Simulation summary

r2SCAN on r2SCAN+rVV10 geometries gives a free-standing (101) film of 5 cation layers cut from tetragonal (P42/nmc) Hf0.5Zr0.5O2 (indexed on a 3.6 × 3.6 × 5.2 Å cell, Hf and Zr in alternate planes, with 3 NH3 taken up on each face per 45 Å² cell) (remark: not checked against measurements; the bare film is only metastable; it may have no barrier to the lower form; only metastable) a reaction energy per NH₃ taken up by the bare film (negative if exothermic) of -0.882 eV.

HSE06 on r2SCAN+rVV10 geometries gives a polar o-phase (Pca21) HfO₂ (001) film with 6 layers of metal ions and vacuum on both sides (c as the polar axis, biaxial strain of -3%, OH⁻/H⁺ adsorbed on the positive/negative polar surfaces, 1 each per 25 Å²) (remark: not checked against measurements; rough, as the bare film leaves this phase) a total-energy change per pair of compensating surface charges, relative to the bare film, with H₂O consumed (negative if favored) of 0.207 eV.

r2SCAN on r2SCAN+rVV10 geometries gives an unsupported 6-cation-layer ZrO₂ (010) slab cleaved from the antipolar Pbca phase (planes indexed using lattice constants 10.1, 5.3, 5.1 Å, after adsorption of 2 H₂O on each face of the 51 Å² cell) (remark: the same calculation in r2SCAN+rVV10 missed its lab check; the bare film is only metastable) a reaction energy per H₂O taken up by the bare film (negative if exothermic) of -2.103 eV.